formula & symmetry & case & theory & remark & result \\
\hline
GaAl2PSb2 & Imm2, orthorhombic & - & optB86b-vdW & - & hole mass (harmonic mean over directions) 0.159 m_e \\
ordered Ge1.5Si1.5N4 & Cc, monoclinic & neutral Si vacancy (V_Si) (site 1 of 3), 28-atom supercell & DFT-LDA & - & net spin moment of the cell 4.002 μB; largest spin moment on one atom 0.608 μB \\
(110)-oriented Hf5In3 surface & P4/mmm, tetragonal & 6.5 Å thick & r2SCAN meta-GGA & - & mean distance to the nearest neighbour 3.040 Å; distance between the film's outermost nuclei 4.661 Å; shortest distance between two atoms 2.995 Å \\
ScHf5N5 & P-1, triclinic & As substituting for N (As_N) (site 1 of 3), 1 in every 15 substituted & r2SCAN meta-GGA & - & lattice constant a 4.583 Å; lattice constant b 5.632 Å; lattice constant c 6.425 Å; mean distance from the doped site to its 6 nearest neighbours 2.475 Å; change in volume per atom 4.153 % \\
Ba2CdTeO6 & Fm-3m & (110) surface, 8.8 Å film & HISS+SOC & doubtful: it includes the strain energy of another functional's geometry & surface energy 1.13 J/m² \\
InGaZnO4 & R3m & Na substituting for In, 1 in 7 & DFT-LDA & - & net spin moment of the cell 2 μB; largest spin moment on one atom 0.137 μB \\
Zr4SiC2 & P21/m & neutral C interstitial, 28-atom cell & r2SCAN+SOC & - & density of states within about 0.4 eV of the Fermi level 0.415 states/eV per atom \\
K2CaBr4 & C2/m & (100) surface, 12.2 Å film & DFT-LDA & - & ionization potential 6.23 eV \\
TiPdZn2 & F-43m, cubic & Cu substituting for Pd (Cu_Pd), 1 in every 8 substituted & r2SCAN+SOC & doubtful & substitution energy 0.92 eV \\
YbCuSb & P63/mmc, hexagonal & Zn substituting for Cu (Zn_Cu), 1 in every 8 substituted & r2SCAN meta-GGA & doubtful: the average over energy may be far from the value at the Fermi level itself, and can even change the other way & density of states within about 0.4 eV of the Fermi level 2.879 states/eV per atom \\
AuCu & R-3m & (10-10) surface, 12.2 Å film & BLYP & doubtful: it includes the strain energy of another functional's geometry & surface energy 0.80 J/m² \\
(010)-oriented HgSn3SbP surface & P21/m, monoclinic & 6.0 Å thick & HSE06 hybrid DFT & doubtful: this k-mesh is coarse for a metal & work function 4.38 eV \\